Computed values

## FeCl2·2H2O (C2/m), (001) surface, ending in Cl over 2 H, from the bulk band edges
r2SCAN+U+rVV10 results
electron affinity χ: 3.5 eV